Computed values

* Ba2In2O5 (C2/m), Mg substituting for In, 1 in 8: r2SCAN+rVV10 (remark: doubtful: it includes the strain energy of another functional's geometry) ΔE_sub -0.39 eV
* AuPdZr₄ (P4/mmm), (110) face, 4.7 Å film: r2SCAN+D3(BJ)-ATM electron work function 3.90 eV
* Lu₂Pt (Pnma): N12 (remark: doubtful: it includes the strain energy of another functional's geometry) formation enthalpy -0.87 eV per atom
* In2AsSb (Pm), neutral In vacancy (site 3 of 6), 24-atom cell: r2SCAN meta-GGA mean outward NN displacement Δr around the defect -0.538 Å, maximum change in position of a host atom 1.555 Å
* CsH₃O₆P₂ (P1̄), Si atom occupying a P lattice site (Si_P) (site 2 of 2), 1 in 4: r2SCAN meta-GGA theoretical largest Eg near the Fermi energy 4.564 eV, theoretical HOMO-LUMO energy gap ΔEHL 1.295 eV
* FeLa₂LiO₆ (R3̄), Br atom occupying a Fe lattice site (Br_Fe), 1 in 4: optB88-vdW (remark: not the ground state) total spin magnetic moment of the cell 9.002 μB, maximum spin magnetic moment on a single atom 2.254 μB
* Ba3NF3 (P21/m): DD-r2SCANH theoretical largest Eg near the Fermi energy 3.372 eV, theoretical HOMO-LUMO energy gap ΔEHL 3.372 eV
* ordered Sb₂Se₁.₅Te₁.₅, Sn atom occupying a Sb lattice site (Sn_Sb) (site 1 of 4) in a sheet, 12.5% Sn: GGA-PBEsol (remark: doubtful: the moment doesn't fit the electron count, so bands are partly filled on this k-mesh) total spin magnetic moment of the cell 0.778 μB, maximum spin magnetic moment on a single atom 0.127 μB
* ordered Hf₀.₅Zr₁.₅VN₃ (P1̄), neutral missing Zr atom (Va_Zr) (site 2 of 2), 24-atom cell: r2SCAN+rVV10 electronic density of states near the Fermi level (within about 0.4 eV) 0.267 states/eV per atom, spin polarization around the Fermi energy 29.73 %, total spin magnetic moment of the cell 7.911 μB, maximum spin magnetic moment on a single atom 1.737 μB
* Rh₅V₄, film, in (100) orientation,, about 8 Å thick ({110} on the underlying cubic axes): HSE12 electronic density of states near the Fermi level (within about 0.2 eV) 0.578 states/eV per atom
* EuGeLi₂S₄ (I4̄2m), (100) face, 13.0 Å film: r2SCAN meta-GGA theoretical energy gap 0.46 eV; vs lab value: bulk EuGeLi2S4 (tetragonal, I-42m): band gap = 2.54 eV
* ordered Sn₀.₂₅Ge₀.₇₅Se₀.₈₇₅Te₀.₁₂₅ (Pm), neutral Ge-on-Sn antisite (Ge_Sn) (site 1 of 2), 32-atom cell, from the pure elements: r2SCAN+rVV10+SOC (remark: doubtful: it includes the strain energy of another functional's geometry) ΔEf 0.47 eV